DFT results

According to r²SCAN ΔSCF on r²SCAN+rVV10 geometries, an O atom (in C2H7O3Si; bonded to 2 O) of the adsorbed product of the step O-SiHMe2* + O3 → O-SiMe2(OOOH)* (earlier: SiH2Me2 binds at O-H and loses H as H2) on (101)-oriented α-cristobalite SiO2 with a single-silanol surface concentration of 4.9 × 10¹⁴ cm⁻² (θ = 0.61 nm⁻²) (remark: not checked against measurements; the product may have lower forms) has an initial-state part of the O 1s shift (relative to O bonded to 2 O in gaseous O3) of -4.67 eV.